Calculated properties

Task: estimate the r²SCAN result for an O atom (bonded to 2 In and 2 Ga; 3.73 Å from the defect) at an O vacancy (charge 0; the missing O was bonded to 3 In and 1 Ga; nearest metals In at 1.7 Å, In at 2.2 Å, Ga at 2.2 Å, In at 2.3 Å and Ga at 3.5 Å) in non-crystalline InGaZnO4 (remark: not checked against measurements; a learned potential made the glass; it may ionize in a larger cell; with the core hole its sign may differ).
Answer: initial-state O 1s binding-energy shift (relative to its element's mean in the defect-free film) -0.05 eV and initial-state O 1s binding-energy shift (relative to the same atom without the defect) -0.23 eV